* Mn3FeAl4 (P4/mmm): r2SCAN meta-GGA net magnetic moment 0.11 μB/atom